Simulation summary

ordered Hf0.5Zr0.5O2 (Pc), substitutional aluminum impurity at the hafnium site adjacent to a substitutional tungsten impurity at the hafnium site (AlHf–WHf), polar orthorhombic, layer-by-layer Hf/Zr ordering on (001), defect charge +1 / DFT (r2SCAN) (remark: such values missed their lab check, which had only other elements) / Zr 3d binding energy shift relative to defect-free bulk in the initial-state approximation (single atom 4.5 Å from the defect centre) 0.01 eV / Zr 3d binding energy shift relative to defect-free bulk in the initial-state approximation (single atom 5.0 Å from the defect centre) 0.35 eV
inward diffusion of F at the Si-terminated IrSi(011) surface, axes b < a < c, the most weakly bound atom of an adsorbed layer of 5.1 F atoms/nm² (4 per cell), with the others left on the surface, from its most stable site up to 2.15 Å deep to that 2.15 to 4.3 Å deep / BEEF-vdW + harmonic transition-state theory on rescaled rev-vdW-DF2 geometries and vibrations (remark: not checked against measurements; a host atom moved far off its site; a whole plane shifted sideways, so it may depend on the slab's size) / log₁₀(k/s⁻¹) at 200 °C -4.8 / log₁₀(k/s⁻¹) at 300 °C -1.8 / log₁₀(k/s⁻¹) at 400 °C 0.3
In-Zn-O in the amorphous phase (In:Zn at. ratio 2:1), In atom (bonded to 6 O; 3.62 Å from the defect) at interstitial H (charge -1; as H on metal; nearest metals In at 1.8 Å, In at 2.0 Å, Zn at 2.9 Å, Zn at 3.1 Å and In at 3.4 Å) / LAK on r2SCAN geometries (remark: such values missed their lab check, which had only other elements; a learned potential made the glass; usually not the lowest form at this charge) / ¹¹⁵In NQCC (C_Q) -191 MHz
clean p(2×2)-reconstructed Ge(100) surface with asymmetric (buckled) dimers after uptake of 12.5 S atoms/nm², 1.28 nm² supercell / RPBE//r2SCAN+rVV10 (remark: a rebuilt layer, which a real surface needn't reach; r2SCAN+rVV10 missed its lab check on level shifts) / ΔV_vac relative to the unmodified surface, referenced to the bulk-like potential in the slab interior 1.14 eV
B1 N1 (F-43m), substitutional iridium impurity at the boron site (IrB), optimal growth conditions for doping, Ir at 0 eV and B at -1.6 eV on a chemical-potential scale where the pure elements are 0 / r2SCAN with HSE06 band edges (remark: not converged with the cell's size; an unsure finite-size correction; not checked against measurements) / formation energy (charge +2, Fermi level at VBM) 6.76 eV / formation energy (charge -3, Fermi level at VBM) 27.75 eV
I-substituted H:Si(100)-(2×1) (6.8 I/nm² replacing H, originally one H per dimer atom), recoil ejection of SiI from the surface, kick along the outward normal to the group SiI as a whole, which has 3 Si-Si bonds to the surface and whose Si lies 2.45 Å below the highest atom, 1.18 nm² cell at 0 K, one trajectory after a recoil of 27.43 eV, the departing fragment being the kicked atoms with any ligands that hung on them, less any that have broken away / r2SCAN molecular dynamics / Δz_frag at t = 9.01 fs 0.52 Å / Δz_frag at t = 18.32 fs 1.05 Å / Δz_frag at t = 27.76 fs 1.56 Å / Δz_frag at t = 37.35 fs 2.06 Å / Δz_frag at t = 47.11 fs 2.56 Å / Δz_frag at t = 57.09 fs 3.06 Å
hydroxylated anatase TiO2(001) surface (4.7 terminal OH/nm²), N atom (in C8H25N4Ti; bonded to 2 C and Ti; accepting an H bond from O; one of 3 alike) of reacted Ti(NMe2)4 (turned into C8H25N4Ti (with H from the slab, on O)), at a coverage of 0.78/nm² / r2SCAN+rVV10 (remark: the real surface's full reconstruction is left out; other products may be lower) / N–C bond length 1.46 Å / N–Ti bond length 1.99 Å / H···A contact length of the accepted hydrogen bond (D = O) 1.69 Å / z coordinate relative to the highest non-hydrogen atom of the slab without adsorbate 2.1 Å
(100) crystal face of the δ form of ZnCl2, reaction Zn(py)* + pyridine(g) → Zn(py)2* (py = pyridine) at a top Zn atom (originally bonded to 4 Cl), 1.82 nm² supercell / rev-vdW-DF2//r2SCAN+rVV10 (remark: not checked against measurements) / reaction energy for uptake of the ligand -0.79 eV
tetragonal BaTiO3, palladium interstitial (Pd_i), dopant-favourable growth limit, μ_Pd − μ_Pd(elemental) = 0 eV / r2SCAN with HSE06 band edges + a polaron self-interaction correction (remark: the perfect host is probably unstable at 0 K; a lower state may be missing; not checked against measurements) / formation energy (charge +1, Fermi level at VBM) 2.39 eV
ScAl (Pm-3m), Ir migration by the vacancy mechanism, on Sc's site, paired with a vacancy of Sc / DFT (r2SCAN) / transition-state iridium magnetic moment 0 Bohr magnetons / relaxation volume ΔV_rel at the transition state -9.5 Å^3 / shortest Ir-Al interatomic distance at the saddle point 2.41 Å / shortest Ir-Sc interatomic distance at the saddle point 2.68 Å
interstitial H in amorphous Sn-Zn oxide (Sn:Zn = 1:2), 154-atom sample no. 2 / DD-PBE0 (remark: a learned potential made the glass; not checked against measurements; corrected for the glass's own relaxation) / (+1/-1) CTL below the CBM (minimum-energy site for each charge, hydridic H only at -1) -0.35 eV / energy of the conduction band minimum relative to the (+1/-1) transition level, between each charge state's most favourable site 0.04 eV
Si0.5Ge0.5(100) surface with OH bound to the Si atom and H to the Ge atom of each dimer, on alternating sides of the row, C atom (in C5H13AlO; bonded to H, O and 2 C) of reacted AlMe2(OiPr) (turned into C5H14AlO2 (with OH from the slab, on Si)), at a coverage of 0.82/nm² / PBEsol ΔSCF on r2SCAN+rVV10 geometries (remark: not checked against measurements; one random arrangement of the alloy; other products may be lower; less sure, as electrons probably drifted into a level that the hole pulls down) / EB(C 1s) − EB(C 1s of C bonded to H, O and 2 C in gaseous AlMe2(OiPr)) -0.99 eV
N_O near the interface of the SiO2-capped polar faces of Al0.25Ga0.75N, 2.5 Å into the amorphous SiO2 from interface 2, the N face, (000-1), of Al0.25Ga0.75N against SiO2, at a site bonded to 2 Si, Fermi level at the VBM of Al0.25Ga0.75N, against N2 molecules and O2 molecules / DFT (r2SCAN) (remark: one site in one model; includes a wider rearrangement of the stack; not converged with the cell's size; not checked against measurements) / defect formation energy in charge state +2 4.16 eV
the reaction Rh(MeCp)(chd)* → Rh(cyclo[CH2CHCHCHCHCH])(MeCp)* + H* on Rh(111) precovered with 10.2 H per nm², 1.57 nm² cell, chd: 1,3-cyclohexadiene / r2SCAN+rVV10//rev-vdW-DF2 (remark: the same calculation in rev-vdW-DF2 missed its lab check on clean surfaces' barriers; any barrier to entering the layer is left out; the slab's lower magnetic state isn't used) / apparent activation barrier, referenced to the gas-phase reactant -0.82 eV
4H-SiC, substitutional scandium impurity at the silicon site adjacent to a vacant carbon site (ScSi–VC), 4H polytype, charge -2, spin 1/2, on the hexagonal site of C and the quasi-cubic site of Si, about Cs symmetry, nucleus: C with 4 Si at 1.85 to 1.90 Å, 3.58 Å from the atom with the most spin, mean of 2 alike / hybrid DFT (HSE06) / ¹³C isotropic hyperfine parameter a_iso 9.03 MHz / dipolar ¹³C hyperfine coupling constant T (A∥ = a_iso + 2T) 1.88 MHz / atomic spin population (Voronoi partitioning) 0.017 electrons / local s-channel spin population (PAW-sphere projection) 0.002 electrons / p-projected spin magnetization within the atom's PAW sphere 0.007 electrons
In-Zn-O in the amorphous phase (In:Zn at. ratio 5:1), O atom (bonded to 2 In and 1 Zn; 3.99 Å from the defect) at an O vacancy (charge 0; the missing O was bonded to 3 In; nearest metals In at 1.6 Å, In at 1.7 Å, In at 2.0 Å and In at 3.8 Å) / HSE06 on r2SCAN geometries (remark: such values missed their lab check; a learned potential made the glass) / ¹⁷O quadrupolar coupling constant C_Q 5.10 MHz
TiSi2(001) (Strukturbericht C54, clean surface), reacted GaCl3 (split into Ga (on Si) and 3 × Cl (on Ti)), at a coverage of 0.64/nm² / r2SCAN on r2SCAN+rVV10 geometries (remark: the thin slab distorts; the surface is metastable, as it has a lower form; other products may be lower) / Φ_(surface+adsorbate) 4.42 eV
NaCl-type ZnO with 8.33% Li and 8.33% Al substitution on the cation sublattice, fully relaxed Zn40Li4Al4O48 supercell, one special quasi-random structure / DFT (LDA) (remark: the same calculation in r2SCAN+rVV10 missed its lab check) / relative energy with respect to the wurtzite phase 122.0 meV per formula unit
ZnInGaO4 (R3m), Cr on Zn's site, ordered model, charge +2, 2 unpaired electrons / PBEsol (partly with r2SCAN force constants) + T-matrix (remark: not checked against measurements; the defect's scattering is probably a little low; a charged defect's resonance can depend on the cell's size; leaves out scattering by the defect's spin or reorientation; the real, disordered material conducts heat much less well) / lowest-lying phonon scattering resonance frequency, phase-shift derived, sharp or broad 2.4 THz
In-Ga-O in the amorphous phase (In:Ga at. ratio 1:5), O atom (bonded to 4 Ga; 2.60 Å from the defect) at an O vacancy holding two H (charge 0; as two H on metals; the missing O was bonded to 3 Ga; nearest metals Ga at 1.9 Å, Ga at 1.9 Å, Ga at 2.1 Å, Ga at 3.1 Å and Ga at 3.6 Å) / HSE06 on r2SCAN geometries (remark: such values missed their lab check; a learned potential made the glass) / ¹⁷O quadrupolar coupling constant C_Q -4.67 MHz
cubic diamond (C), substitutional manganese atom, charge 0, spin 1/2, about D2d symmetry, nucleus: C with 4 C at 1.54 to 1.55 Å, 2.96 Å from the atom with the most spin, mean of 4 alike / DD-PBE0 on HSE06 geometries / ¹³C isotropic hyperfine parameter a_iso -0.87 MHz / dipolar ¹³C hyperfine coupling constant T (A∥ = a_iso + 2T) 0.88 MHz / atomic spin population (Voronoi partitioning) -0.001 electrons
thermal ALD of TaN on N-terminated ε-TaN(10-11) from Ta(N(CH3)2)5, then N2H4, doses: 10 Pa for 2 s then 100 Pa for 10 s, with 5 s purges / a mean-field microkinetic model on rev-vdW-DF2 (worse than guessing on published processes) (remark: this model missed its lab check; the model lacks some of a nitride's states, so a lack of growth may be false; the model has no sink for the precursor's carbon, so any that stays limits growth; no growth of TaN; that may be false, as this functional puts deposition too far uphill) / net N GPC at 100 °C 0.00 atoms/nm² / net Ta GPC at 100 °C 0.00 atoms/nm²
gas-phase proton-transfer reaction MoO(OH)3Cl + H2O → MoO(OH)4 + HCl / CCSD(T)//ωB97X-D3(BJ) (remark: the same calculation in ωB97M-V missed its lab check on activation energies; the saddle lies below the separated products; its basis overbinds saddles with such heavy atoms, so the barrier is probably too low) / ΔH‡(298 K) relative to separated reactants on the singlet surface 8.8 kJ mol⁻¹
gaseous Co(CH3)(CO)3 / PW6B95-D3(BJ)//ωB97X-D3(BJ) / spin-state energy of the triplet with respect to the singlet 10.5 kJ mol⁻¹
V_O near the interface of SiO2 on Si0.75Ge0.25(001), Si0.75Ge0.25 lattice-matched in plane to Si, 5.7 Å into the amorphous SiO2 from interface 1, total charge 0, reaction: Si-Si + NH3 → Si-NH2 + H-Si / RPBE (remark: one path at one site in one model; an end point may not be fully relaxed; may include a change elsewhere in the stack; not checked against measurements) / ΔE‡ (forward) 1.84 eV / barrier height for the reverse reaction 2.06 eV / energy of reaction (final minus initial state) -0.22 eV
tetragonal rutile SnO2, substitutional calcium impurity at the tin site (CaSn), charge +1, spin 3/2, about Cs symmetry, nucleus: Sn with 6 O at 2.00 to 2.11 Å, 2.09 Å from the atom with the most spin / DD-PBE0 on HSE06 geometries (remark: the ground state is unsure; the isotropic part lacks core polarization) / ¹¹⁹Sn isotropic hyperfine parameter 112 MHz / ¹¹⁹Sn dipolar hyperfine coupling T (A∥ = a_iso + 2T) -0.46 MHz
zinc-blende GaP (F-43m), Sb on Ga's site, net spin 0 μB at charge +2 and 1 μB at charge +1 / hybrid DFT (HSE06) / trap level Et − Ev (2+/+) 1.08 eV / trap depth Ec − Et (2+/+) 1.18 eV
CoCl2(10-14) with one added CoCl2 unit, reaction Co* + 2 Cl* + HNMe2(g) → CoCl(NMe2)(g) + HCl(g) at the added Co atom (originally bonded to 4 Cl), 1.49 nm² cell / HSE06-D3(BJ)//r2SCAN+rVV10 (remark: r2SCAN+rVV10 missed its lab check on which materials etch) / energy change of the overall reaction per etched atom 2.43 eV
gas-phase dissociative ionization e⁻ + W(OMe)3 → W(OMe)2⁺ + OCH3 + 2 e⁻ / CCSD(T)//ωB97X-D3(BJ) (remark: not checked against measurements) / 0 K thermochemical limit for the reaction 10.16 eV
WC (P-6m2), Sn on W's site, rich limits set by the pure elements or spontaneous vacancies, ignoring other compounds / PBEsol on r2SCAN geometries (remark: not checked against measurements) / solution energy of Sn under W-rich conditions, relative to bulk Sn 5.89 eV / solution energy of Sn under C-rich conditions, relative to bulk Sn 5.39 eV
amorphous HfO2 bearing 6.7 OH groups per square nanometer, N atom (in C8H24N4Ta; bonded to 2 C and Ta; one of 3 alike) of the adsorbed product of the step O-H* + Ta(NMe2)5 → O-Ta(NMe2)4* + HNMe2, at a coverage of 0.84/nm² / PBEsol ΔSCF on r2SCAN+rVV10 geometries (remark: not checked against measurements; one small patch, and a learned potential made the glass; the product may have lower forms) / ΔBE(N 1s) referenced to N with 2 C neighbors and one Ta neighbor in gaseous Ta(NMe2)5, 5-atom average -0.19 eV
Mo1 Si2 (I4/mmm), unsupported (101) film with a thickness of 1.19 nm, made, 12-atomic-layer slab, Si-terminated on both sides, unrelaxed spacing of 0.99 Å to the subsurface Mo layer, ordered N adlayer (7.4 atoms/nm²) on the top surface, T = 300 K, transport along [010], projected onto atomic spheres / DFT (r2SCAN) (remark: partly reconstructed from the ideal cut) / layer-resolved ballistic conductance fraction (layer 6 from the top, Si plane) 1.2 % / layer-resolved ballistic conductance fraction (layer 7 from the top, Si plane) 0.7 % / layer-resolved ballistic conductance fraction (layer 8 from the top, Mo plane) 14.0 % / layer-resolved ballistic conductance fraction (layer 9 from the top, Si plane) 1.4 % / layer-resolved ballistic conductance fraction (layer 10 from the top, Si plane) 1.6 % / layer-resolved ballistic conductance fraction (layer 11 from the top, Mo plane) 31.7 %